Simulation summary

Compound	Case	Functional	Remark	Initial-state Zn 1s core-level binding energy shift relative to the Zn average in the defect-free film [eV]	Initial-state Zn 1s core-level binding energy shift relative to the same atom in the defect-free structure [eV]
amorphous InGaZnO4 of low density (5.53 g/cm³)	Zn atom (bonded to 4 O; 3.03 Å from the defect) at an O vacancy holding one H (charge -1; as H on metal; the missing O was bonded to 1 In, 2 Ga and 1 Zn; nearest metals Ga at 1.8 Å, In at 2.5 Å, Ga at 2.5 Å, Zn at 2.7 Å and Zn at 2.9 Å)	r2SCAN meta-GGA	not checked against measurements; a learned potential made the glass; it may ionize in a larger cell; metals trap two of the electrons, and in HSE06 such forms are almost never as stable as charge +1; includes a lasting rearrangement of the glass; without the cell's charged background, about 0.2 eV higher per unit of positive charge; with the core hole its sign may differ	0.63	0.02